Computed values

[r2SCAN+rVV10] methylated amorphous SiO2 (a model of SiOCH), with 2.8 Si-CH3 and 1.4 OH per nm², reaction C3H9Si* + HNMe2 → C5H15NSi + H* (HNMe2 = dimethylamine) at a full inhibitor layer of (dimethylamino)trimethylsilane (bound by SiMe3(NMe2) + H* → SiC3H9* + C2H7N; 0.7 per nm²), 1.45 nm² cell (remark: this method missed its lab check on layers' densities and losses; a higher saddle may lie on the way; one patch of a glass that a learned potential made; the slab may have a lower form): ETS − EIS, with the adsorbed state as initial state (IS) = 1.05 eV, saddle-point energy relative to the isolated reactants = 0.71 eV
[rev-vdW-DF2//r2SCAN+rVV10] Si0.5Ge0.5(100), with OH on each dimer's Si and H on its Ge, on alternate sides of the row, reaction Ge-H* + Ru(tmm)(CO)3 → Ge-Ru(CO)3(tmm·H)* (Ru(tmm)(CO)3 = tricarbonyl(trimethylenemethane)ruthenium), 1.22 nm² cell (remark: r2SCAN+rVV10 missed its lab check on barriers; one random arrangement of the alloy): ETS − EIS, with the adsorbed state as initial state (IS) = 1.58 eV, saddle-point energy relative to the isolated reactants = 1.03 eV
[optB88-vdW//r2SCAN+rVV10] pristine Cu(111), reaction Mo(PhEt)2 → C16H19Mo* + H* (by C-H scission; Mo(PhEt)2 = bis(ethylbenzene)molybdenum), in-plane cell area 1.48 nm² (remark: r2SCAN+rVV10 missed its lab check on barriers; crowded by its periodic images; the adsorbed molecule is an ion; the path was followed in a higher electronic state; the saddle may be that of another motion): ETS − EIS, with the adsorbed state as initial state (IS) = 1.59 eV
[ωB97M-V//r2SCAN+rVV10] a-HfO₂ (OH coverage 6.7 nm⁻²) after O-H(surf) + Ru(PhEt)(Et-chd)(g) → O-Ru(PhEt)(Et-chd·H)(surf), reaction Ru(PhEt)(Et-chd·H)* + H2 → RuH(PhEt)* + Et-chd·H2, in-plane cell area 1.19 nm² (remark: not checked against measurements; a lower path may exist; one patch of a glass that a learned potential made; the precursor's own reaction is doubtful; the saddle may be that of another motion): ETS − EIS, with the adsorbed state as initial state (IS) = 1.33 eV, saddle-point energy relative to the isolated reactants = 1.16 eV
[RPBE//r2SCAN+rVV10] Ru(0001), with a full layer of H in fcc hollows, reaction Hf(NEtMe)4 → Hf(NEtMe)3* + NEtMe* (Hf(NEtMe)4 = tetrakis(ethylmethylamido)hafnium), 1.01 nm² cell (remark: r2SCAN+rVV10 missed its lab check on barriers; a lower path may exist; crowded by its periodic images): ETS − EIS, with the adsorbed state as initial state (IS) = 2.53 eV, saddle-point energy relative to the isolated reactants = 3.43 eV
[rev-vdW-DF2//r2SCAN+rVV10] NH₂/H-terminated Si(100)-(2×1) (one of each per dimer, all NH₂ on the same side of the dimer row), reaction N-H* + MoOCl4 → N-MoOCl3* + HCl, in-plane cell area 1.18 nm² (remark: r2SCAN+rVV10 missed its lab check on barriers; an electron probably moves on adsorption; the path was followed in a higher electronic state): ETS − EIS, with the adsorbed state as initial state (IS) = 0.62 eV
[HSE06-D3(BJ)//r2SCAN+rVV10] a-MoO₃ with 4.1 OH/nm² (Mo native oxide model), reaction MoCl5 → MoCl4* + Cl* at a full inhibitor layer of acetic acid (bound by AcOH + OH* → C2H3O2* + H2O; 4.1 per nm²), less one molecule per cell,, in-plane cell area 1.46 nm² (remark: not checked against measurements; from a constrained structure, not a true saddle; its electronic state is in doubt; may be too low, as electrons probably enter the slab's coarsely sampled conduction band; one patch of a glass that a learned potential made; the reference layer relaxed to a lower form): ETS − EIS, with the adsorbed state as initial state (IS) = 0.36 eV
[RPBE//r2SCAN+rVV10] TiN(111), with a full layer of O in the places of the next N, and H on one O in three, reaction Ru(C6H6)(chd) → C12H13Ru* + H* (by C-H scission; Ru(C6H6)(chd) = (benzene)(1,3-cyclohexadiene)ruthenium), 0.93 nm² cell (remark: r2SCAN+rVV10 missed its lab check on barriers; a higher saddle may lie on the way; a structure isn't fully relaxed; other bonds change too): ETS − EIS, with the adsorbed state as initial state (IS) = 3.60 eV, saddle-point energy relative to the isolated reactants = 3.79 eV
[HSE06-D3(BJ)//r2SCAN+rVV10] amorphous Al2O3 with 7.2 OH per nm², reaction WOCl4 → WOCl3* + Cl* at a full inhibitor layer of aniline (bound by aniline + OH* → C6H6N* + H2O; 4.5 per nm²), 1.11 nm² cell (remark: not checked against measurements; from a constrained structure, not a true saddle; its electronic state is in doubt; one patch of a glass that a learned potential made; the slab has a lower form): ETS − EIS, with the adsorbed state as initial state (IS) = 4.09 eV